Compound	Space group	Case	Theory	Remark	Result
NbW3S2Se6	Imm2	Ga_{W} defect (next to 6 Se), substitution level 1/6	HSE06+D3(BJ)	doubtful: it includes the strain energy of another functional's geometry	substitution energy 4.17 eV
KIBr2	R-3m	-	DFT-r2SCAN	-	mean electron effective mass 0.72 electron masses
Ti5Ru4Ga	P4/mmm	-	DFT-PBEsol	-	density of states within about 0.4 eV of the Fermi level 0.586 states/eV per atom
SrMgPd2Hg	F222	-	DFT-r2SCAN	-	volume 22.3 Å³ per atom
Al3Ga3PAs2Sb3	Cm	-	DFT-HSE06	-	formation energy -0.37 eV per atom
MnCo2Se6	C2/m	sheet, 2 layers	DFT (LDA)	-	net magnetic moment 0.31 μB per atom
YGaI	P-3m1	sheet, 1 layer	DFT (LDA)	-	density of states within about 0.2 eV of the Fermi level 0.252 states/eV per atom
Zr2CoGe	P2_1/m	-	DFT-PBEsol	without LO-TO splitting	highest zone-center phonon frequency 242 cm⁻¹
K2ThF6	P-62m	O substituting for F (10-fold site), 16.7% O	DFT-HSE06	-	lattice constant c 3.840 Å; mean distance from the doped site to its 10 nearest neighbours 2.680 Å; change in volume per atom 2.629 %
Ca4Hf4O11	Pm	Nb_{Hf} defect (6-fold site), substitution level 1/8	DFT-HSE06	-	calculated widest gap near the Fermi level 3.245 eV; calculated gap between filled and empty levels 0.890 eV; net spin moment of the cell 1 μB; largest spin moment on one atom 0.537 μB
(100) K3InBr4 surface	I4/mmm	16.3 Å thick	BEEF-vdW	-	electron affinity 2.17 eV
Zn3Hg2Se2Te3	Cm	-	DFT-r2SCAN	-	mean electron effective mass 0.06 electron masses
Ga4SnSb2Te	I-42m	Cl substituting for Te, 1 in 4	BEEF-vdW	-	calculated gap between filled and empty levels 0.000 eV
rhombohedral KNbO3	R3m	Zr substituting for K, 1 in 7	DFT-r2SCAN	-	lattice constant a 5.685 Å; lattice constant c 6.971 Å; change in volume per atom -0.518 %
Zr10IrSb5	C2	neutral Sb vacancy (next to 2 Ir and 8 Zr), 32-atom cell	DFT-r2SCAN	-	mean outward shift of the defect site's first shell of neighbours -0.122 Å; largest shift of a host atom 0.166 Å
HfAu2Zn	Fm-3m	-	DFT-r2SCAN	-	calculated band gap 0.00 eV
Bi3AsS6	Cmc2_1	Te_{S} defect (next to 1 As and 3 Bi), substitution level 1/24	DFT-HSE06	-	substitution energy 0.07 eV
(001) NdScGe surface	I4/mmm	7.9 Å thick	WC	doubtful: it includes the strain energy of another functional's geometry	surface energy 0.77 J/m²
Y6Ge2BiTe3	C2/m	neutral Y vacancy (next to 3 Ge and 3 Te), 36-atom cell	DFT-PBEsol	doubtful: it relaxed to a cell whose proportions differ from the given one's by over 8%	density of states within about 0.4 eV of the Fermi level 0.299 states/eV per atom
ScBi2SbSe6	-	free-standing 2D crystal	DFT-HSE06	doubtful	electron affinity 4.74 eV
ordered TiP0.5Sb0.5	P6_3/mmc	Cd_{Sb} defect, Cd doping level: 25%	DFT-r2SCAN	-	density of states within about 0.4 eV of the Fermi level 0.561 states/eV per atom
CoNi3Cu2	Pmn21	(100) surface, 3.7 Å film	DFT-HSE06	-	calculated band gap 0.00 eV
Pd9CuZn2	P4/mmm	Ga_{Zn} defect, substitution level 1/8	r²SCAN+SOC	doubtful: it includes the strain energy of another functional's geometry	substitution energy -0.48 eV
(010) BaPt2AsSb surface	P2_1/m	9.3 Å thick	DFT-r2SCAN	doubtful: the cells may differ in a second way, such as a distortion that only some of them made, so their differences needn't come from the stated change	density of states within about 0.2 eV of the Fermi level 0.422 states/eV per atom